compound  case  functional  remark  result
gas-phase reaction Pt(CH₃)₂(COD) + GeH₄ → PtH(CH₃)(COD) + GeH₃CH₃  cod: 1,5-cyclooctadiene  PBE0-D3(BJ)//ωB97X-D3(BJ)  not checked against measurements  298 K enthalpy of the transition structure for elementary step 1 of 2 on the singlet PES relative to infinitely separated reactants 52.8 kJ/mol
gas-phase silylation Ir(hfac)(CO)2 + SiH4 → Ir(SiH3)(CO)2 + Hhfac  Hhfac: hexafluoroacetylacetone (enol), hfac: hexafluoroacetylacetonate  r2SCAN-D4//ωB97X-D3(BJ)  not checked against measurements  298 K enthalpy of the transition structure for elementary step 2 of 2 on the singlet PES relative to infinitely separated reactants 61.9 kJ/mol
NiCl₂ + N₂H₄ → Ni(NH₂)₂Cl₂ (gas phase, oxidative addition)  -  PBE0-D3(BJ)//ωB97X-D3(BJ) (ωB97X-V for some structures)  the same calculation in ωB97M-V missed its lab check on activation energies; spin-contaminated; part of the path wasn't followed, so the barrier may be higher  H(TS) − ΣH(isolated reactants) at 298 K for the singlet path 129.6 kJ/mol
the gas-phase ligand exchange BBr3 + Al(CH3)2Cl → BBr2Cl + Al(CH3)2Br  -  r2SCAN-D4//ωB97X-D3(BJ)  not checked against measurements  298 K enthalpy of the transition structure for elementary step 2 of 2 on the singlet PES relative to infinitely separated reactants -26.9 kJ/mol
gas-phase reaction between SiH₃N(CH₃)₂ and GeH₂ yielding the insertion product CH₃N(CH₃)SiH₂GeH₃  -  r2SCAN-D4//ωB97X-D3(BJ)  the same calculation in ωB97M-V missed its lab check on activation energies; part of the path wasn't followed, so the barrier may be higher  H(TS) − ΣH(isolated reactants) at 298 K for the singlet path -81.5 kJ/mol
gas-phase reaction Ru(EtCp)(dmpd) + Si(NH2)4 → Ru(EtCp)(NH2) + Si(NH2)3(CH(C(CH2)(CH3))2)  second reactant: a molecular model of an amino group; surface modeled: silicon nitride; dmpd: 2,4-dimethylpentadienyl  ωB97M-V//ωB97X-D3(BJ)  not checked against measurements; another of the model's groups binds in the highest saddle, which may lie too low  298 K enthalpy of the transition structure for elementary step 2 of 2 on the singlet PES relative to infinitely separated reactants 204.5 kJ/mol